At the DD-RSH-CAM level, Na2ZrO3 (space group C2/c, No. 15) (in the Na2TiO3 lattice) shows a calculated minimum direct band gap of 7.593 eV.
According to r2SCAN+SOC, ZrNb3C2N2 (space group P4/mmm, No. 123) has an average DOS within approximately ±0.2 eV of the Fermi level of 0.376 states/eV per atom.
At the DFT (PBEsol) level, SrAuZn2Si (space group Fmm2, No. 42) shows an average distance between Si and its 4 nearest neighbours of 2.503 Å.
At the DFT (PBEsol) level, LuNi4Al (space group F-43m, No. 216) shows an average DOS within approximately ±0.2 eV of the Fermi level of 0.758 states/eV per atom, a VRH shear modulus G of 59.97 GPa, an E_VRH of 160.6 GPa, an elastic stiffness constant C11 of 231.6 GPa, an elastic stiffness constant C12 of 133.7 GPa and an elastic stiffness constant C44 of 68.66 GPa.